We ran r²SCAN on V6Mo5In (space group Immm, #71) and found that its theoretical band-gap energy is 0.00 eV.
We ran r²SCAN on Ta3V3Rh2 (space group R32, #155) and found that its theoretical band-gap energy is 0.00 eV.
We ran HSE06 on a (10-11)-cut slab of Sr4In2Ga (about 14 Å thick, orientation given in the ordered crystal's axes, with lanthanum in place of the outermost strontium) and found that its theoretical band-gap energy is 0.00 eV.
When GaSF (space group Pnnm, #58) is calculated with HISS, the theoretical band-gap energy is 5.24 eV.
When the (100) surface of Sn2MnTe4 (space group C2/m) (6.8 Å film) is calculated with HSE06, the theoretical band-gap energy is 0.00 eV.
When the TiNiAl2(11-20) surface (space group P3m1, #156) (9.8 Å thick film) is calculated with HSE06, the theoretical band-gap energy is 0.00 eV.
We ran WC on GaAlNP (space group P3m1) and found that its theoretical band-gap energy is 0.00 eV.
When the SrScHfPt2(100) surface (space group I-4m2, #119) (9.1 Å thick film) is calculated with HSE06, the theoretical band-gap energy is 0.00 eV.